crystal & symmetry & system & functional & remark & formation energy from the elements [eV atom⁻¹] \\
\hline
K4Sr3CdBi4 & I-42m, No. 121 & - & PET-OMAD-S (machine-learned potential) & - & -0.6 \\
TaRu6Ga5 & Cmmm & - & DFT (r2SCAN) & - & -0.5 \\
CaLaSe2 & P4/mmm, No. 123 & - & PBEsol+D3 & - & -2.0 \\
BaTiAs2O8 & P-3, No. 147 & - & DFT-PBEsol & - & -2.1 \\
Mg2CdZn3S6 & P31m, No. 157 & - & DFT-PBEsol & - & -1.0 \\
Hg3TeSe2 & Cmc21 & - & BLYP & - & -0.3 \\
Sr6CuAg5Zn6 & P-62m, No. 189 & - & DFT (r2SCAN) & - & -0.2 \\
Y2Sc3SiTe5 & C2/m, No. 12 & - & r²SCAN+SOC & doubtful: it includes the strain energy of another functional's geometry & -1.4 \\
chalcopyrite AgAlTe2 & - & - & AM05 & doubtful: it includes the strain energy of another functional's geometry & -0.3 \\
Cd2Sn2As3P & Fmm2, No. 42 & - & MS-PBEl & - & -0.1 \\
Ba2Ca2Cd2AsPBi2 & Cm, No. 8 & - & hybrid DFT (HSE06) & - & -1.0 \\
In2GaSb3 & Imm2 & - & DFT (r2SCAN) & - & -0.2 \\
YRh2Ga2 & P4/nmm, No. 129 & - & PET-OMAD-S (machine-learned potential) & - & -0.8 \\
Sc4Te3SeCl4 & Fmm2, No. 42 & - & DFT (LDA) & doubtful: it includes the strain energy of another functional's geometry & -1.9 \\
Ni6AuZn5 & P2/m, No. 10 & - & DFT (LDA) & doubtful: it includes the strain energy of another functional's geometry & -0.2 \\
Sn5S6Se4 & C2/m, No. 12 & free-standing 2D crystal, 1-layer & r²SCAN+D3(BJ) & - & -0.5 \\